Simulation summary

At the r2SCAN on HSE06 geometries level, Se(O) in bixbyite In2O3 (Ia-3) (charge +1, spin 1/2, about C1 symmetry, nucleus: O with 4 In at 2.22 to 2.49 Å and 1 Se at 2.36 Å, 2.36 Å from the atom with the most spin) (remark: this charge is never the stable one) shows a quadrupole coupling eQVzz/h of ¹⁷O of -4.56 MHz and a net spin on the atom (in its Voronoi cell) of 0.344 electrons. At the B3LYP-D4/C-PCM with 12 explicit outer waters level, [Rh(NH3)(OH)(H2O)4]2+ in water (geometry: octahedral, multiplicity: 1) shows a mean bond length from Rh to ammonia of 2.032 Å, a mean bond length from Rh to hydroxide of 2.007 Å, a mean bond length from Rh to water of 2.074 Å, a number of hydrogen bonds donated to the outer waters of 8 and a number of hydrogen bonds accepted from the outer waters of 3.